Simulation summary

- NiGa(BO3)2 [P-1]: r2SCAN+U shifted to the HSE06 gap computed optical absorption onset relative to E_g 0.13 eV, absorption threshold for vertical transitions at α = 10 μm⁻¹ 2.48 eV, direct-transition absorption coefficient α(589 nm) 0.00 per μm, ideal PCE at 0.5 μm absorber thickness (direct transitions only) 17.2 %